According to BSE on r2SCAN, pyrochlore lanthanum hafnate has a linear dichroism of the O K edge of 0.00 Mb and a depth of the O K edge's first peak under the conduction band by the Bethe-Salpeter equation of 0.6 eV.